Computed values

Q: What does r2SCAN give for K$_3$ScF$_6$ (Ia-3, #206)?
A: The ΔH$_f$ is -3.53 eV atom⁻¹.

Q: What does r2SCAN+rVV10 give for YBe$_2$B$_{13}$ (C2/m, #12)?
A: The ΔH$_f$ is -0.22 eV atom⁻¹.

Task: estimate the r2SCAN result for SrCaRh4 (P-3m1).
Answer: ΔH$_f$ -0.35 eV atom⁻¹

Task: estimate the r2SCAN result for La$_4$CuAu$_2$As$_8$ (P2, #3).
Answer: ΔH$_f$ -0.99 eV atom⁻¹

Q: What does r2SCAN+rVV10 give for Mg$_2$SnSe$_4$ (Imma, #74)?
A: The ΔH$_f$ is -0.99 eV atom⁻¹.

Q: What does r2SCAN give for iron monoaluminide (P4/mmm, #123)?
A: The ΔH$_f$ is -0.20 eV atom⁻¹.
Experimentally, FeAl (B2, Pm-3m) has a formation enthalpy of -12.2 kcal/mol.

Task: estimate the r2SCANh result for Ag$_2$CdSnTe$_2$Se$_2$ (Fmm2, #42).
Answer: ΔH$_f$ -0.37 eV atom⁻¹

Task: estimate the r2SCAN+rVV10 result for ZnGaGeAs$_3$ (C222$_1$, #20).
Answer: ΔH$_f$ -0.29 eV atom⁻¹

Q: What does r2SCAN+rVV10 give for AlP (P-3m1)?
A: The ΔH$_f$ is -0.50 eV atom⁻¹.
Measurements on AlP (F-43m) find a formation enthalpy of -39.8 kcal/mol, or -0.863 eV/atom (298 K).

Task: estimate the r2SCAN result for Cs$_5$Na$_{13}$(BO$_3$)$_6$ (P1, #1).
Answer: ΔH$_f$ -2.12 eV atom⁻¹

Q: What does r2SCAN give for gallium oxide (P6$_1$, #169)?
A: The ΔH$_f$ is -1.98 eV atom⁻¹.
When Ga2O3 (C2/m) is measured, the formation enthalpy is -1080 kJ/mol (298 K).

Q: What does r2SCAN give for ZrSnO3 (R-3)?
A: The ΔH$_f$ is -2.67 eV atom⁻¹.

Q: What does r2SCAN give for lithium zirconium nitride (P-3m1, #164)?
A: The ΔH$_f$ is -1.31 eV atom⁻¹.

Q: What does PBEsol give for WAl$_2$ (I4/mmm, #139)?
A: The ΔH$_f$ is 0.06 eV atom⁻¹.

Task: estimate the r2SCAN+rVV10 result for Li$_5$Tl$_4$Ag$_4$Zn$_2$In$_5$S$_{20}$ (I-4, #82).
Answer: ΔH$_f$ -0.72 eV atom⁻¹

Task: estimate the HSE06+D3 result for Sr2SnS3 (P-3m1).
Answer: ΔH$_f$ -1.77 eV atom⁻¹

Q: What does r2SCAN give for Zr$_3$AuGa (P4$_2$nm, #102)?
A: The ΔH$_f$ is -0.52 eV atom⁻¹.

Task: estimate the r2SCAN+U result for nickel tellurite (Pbca, #61).
Answer: ΔH$_f$ -1.17 eV atom⁻¹

Task: estimate the HSE06 result for cadmium germanium nitride (I-42d, #122).
Answer: ΔH$_f$ 0.02 eV atom⁻¹

Q: What does r2SCAN give for Co$_4$Ru$_2$OsGa$_5$ (P4/mmm, #123)?
A: The ΔH$_f$ is -0.15 eV atom⁻¹.

Task: estimate the r2SCAN result for Zr$_{12}$Sn$_3$TcO$_{32}$ (Fmm2, #42).
Answer: ΔH$_f$ -3.20 eV atom⁻¹

Q: What does r2SCAN give for LiSc$_6$RhBr$_{12}$ (R-3, #148)?
A: The ΔH$_f$ is -1.75 eV atom⁻¹.

Q: What does r2SCAN give for Ni5Zn3B2 (P4/mbm)?
A: The ΔH$_f$ is -0.24 eV atom⁻¹.

Q: What does r2SCAN give for YHf$_3$N$_5$ (Cm, #8)?
A: The ΔH$_f$ is -1.91 eV atom⁻¹.

Q: What does HSE06 give for BiZrO$_4$ (P-1, #2)?
A: The ΔH$_f$ is -2.21 eV atom⁻¹.

Q: What does r2SCAN give for Y2MgCu2 (P4/mbm)?
A: The ΔH$_f$ is -0.23 eV atom⁻¹.

Q: What does r2SCAN give for Pa2CuAu3 (P6/mmm)?
A: The ΔH$_f$ is -0.46 eV atom⁻¹.

Task: estimate the HSEsol result for NaLaCdTeO6 (Pc).
Answer: ΔH$_f$ -1.96 eV atom⁻¹

Q: What does r2SCAN give for copper(II) chromate (Cmcm, #63)?
A: The ΔH$_f$ is -1.44 eV atom⁻¹.

Task: estimate the r2SCAN result for arsenic pentoxide (P2$_1$/c, #14).
Answer: ΔH$_f$ -1.15 eV atom⁻¹
In experiments on As2O5 (orthorhombic, P212121), the formation enthalpy is -1.369 eV/atom (298.15 K).

Task: estimate the r2SCAN result for CaOsSi$_2$ (Cmcm, #63).
Answer: ΔH$_f$ -0.47 eV atom⁻¹

Task: estimate the HSE06 result for hafnium molybdate (C222, #21).
Answer: ΔH$_f$ -2.28 eV atom⁻¹